[r2SCAN+rVV10] freestanding HfO2 membrane with (010) faces and 6 cation layers, derived from the polar oIII polymorph (Pca2_1), polar axis c, 2×1 cell, bare, doped with 2 Gd for Hf and 1 O vacancy per 53 Å² cell, dopants in the second cation layer at the face with the higher vacuum level before doping (remark: not checked against measurements): solution energy (taking up bixbyite Gd2O3 and giving off monoclinic HfO2) = -0.337 eV per Gd, change on doping in the vacuum-level step (face with the higher vacuum level before doping minus face with the lower vacuum level before doping) = -0.47 eV